Calculated properties

rutile O2Ti (P42/mnm), iridium on the titanium site, charge 0, spin 1/2, about C2h symmetry, nucleus: Ti with 6 O at 1.92 to 1.99 Å, 3.59 Å from the atom with the most spin, mean of 4 alike
functional: DD-PBE0 on HSE06 geometries
remark: hardly checked against measurements for such a metal
⁴⁷Ti isotropic hyperfine coupling constant: 0.54 MHz
axial component of the ⁴⁷Ti hyperfine tensor, (A∥ − a_iso)/2: -0.14 MHz